Computed values

Calculations on thermal ALD of Ru on Ru(0001) from RuH2(PF3)4, then chd (doses: 10 Pa for 2 s then 100 Pa for 10 s, with 5 s purges, chd: 1,3-cyclohexadiene) with a mean-field microkinetic model on optB88-vdW//rev-vdW-DF2 (worse than guessing on published processes) (remark: this model missed its lab check; no growth of Ru, with solid C favoured; that may be false, as this functional puts deposition too far uphill) yield a net Ru growth per cycle (300 °C) of 0.00 atoms/nm² and a net Ru growth per cycle (400 °C) of 0.00 atoms/nm².